Y3CdN [Imma, orthorhombic]
functional: DFT (r2SCAN)
mass density: 5.85 g cm⁻³
energy above the lowest-energy combination of other phases: -57 meV per atom
E_coh per atom: 4.66 eV atom⁻¹
N(E_F): 0.12 per eV per atom

TaNi5 [C2/m]
functional: r2SCAN+rVV10
mass density: 11.55 g cm⁻³
energy above the lowest-energy combination of other phases: 30 meV per atom
E_coh per atom: 5.68 eV atom⁻¹
N(E_F): 0.68 per eV per atom

post-perovskite NaIrO3
functional: DFT-PBEsol
mass density: 7.80 g cm⁻³
energy above the lowest-energy combination of other phases: -27 meV per atom
N(E_F): 0.50 per eV per atom

ZnSnSbP [Cc, monoclinic]
functional: r2SCAN+rVV10
mass density: 5.30 g cm⁻³
energy above the lowest-energy combination of other phases: 24 meV per atom
E_coh per atom: 3.01 eV atom⁻¹

Dy4Cu3Ga [Im-3m]
functional: DFT (r2SCAN)
mass density: 9.00 g cm⁻³
energy above the lowest-energy combination of other phases: 35 meV per atom
N(E_F): 0.35 per eV per atom

Cu23NiO24 [P-1]
functional: r2SCAN+U
mass density: 6.12 g cm⁻³
energy above the lowest-energy combination of other phases: 17 meV per atom

Cs2Co3S4 [Ibam, orthorhombic]
functional: DFT (r2SCAN)
mass density: 4.29 g cm⁻³
energy above the lowest-energy combination of other phases: -46 meV per atom
E_coh per atom: 3.90 eV atom⁻¹

LaPt3Ga2 [P6/mmm]
functional: DFT (r2SCAN)
mass density: 13.06 g cm⁻³
energy above the lowest-energy combination of other phases: -7 meV per atom
E_coh per atom: 5.45 eV atom⁻¹
N(E_F): 0.31 per eV per atom

BaAg2Ge2 [I4/mmm, tetragonal]
functional: DFT (LDA)
mass density: 7.74 g cm⁻³
energy above the lowest-energy combination of other phases: -19 meV per atom
N(E_F): 0.34 per eV per atom

Sc4Sb3S [Cmmm, orthorhombic]
functional: DFT-PBEsol
mass density: 5.30 g cm⁻³
energy above the lowest-energy combination of other phases: 57 meV per atom
N(E_F): 0.33 per eV per atom

LiIn5S8 [F-43m, cubic]
functional: DFT (r2SCAN)
mass density: 4.40 g cm⁻³
energy above the lowest-energy combination of other phases: -11 meV per atom
E_coh per atom: 3.54 eV atom⁻¹

Ga3AlN4 [Pm]
functional: DFT (r2SCAN)
mass density: 5.45 g cm⁻³
energy above the lowest-energy combination of other phases: 4 meV per atom
E_coh per atom: 4.80 eV atom⁻¹

CaZnSe2 [Pmn21, orthorhombic]
functional: r2SCAN+rVV10
mass density: 4.60 g cm⁻³
energy above the lowest-energy combination of other phases: 137 meV per atom
E_coh per atom: 3.77 eV atom⁻¹

FeCo4Ga5 [P4/mmm, tetragonal]
functional: DFT (r2SCAN)
mass density: 8.93 g cm⁻³
energy above the lowest-energy combination of other phases: 76 meV per atom
E_coh per atom: 3.92 eV atom⁻¹
N(E_F): 0.25 per eV per atom

rubidium silver bismuth chloride (Rb2AgBiCl6) [Fm-3m, cubic]
functional: optB86b-vdW
mass density: 3.81 g cm⁻³
energy above the lowest-energy combination of other phases: 32 meV per atom

In2SbAs [I-42d]
functional: r2SCAN+rVV10
mass density: 5.66 g cm⁻³
energy above the lowest-energy combination of other phases: 9 meV per atom
E_coh per atom: 3.06 eV atom⁻¹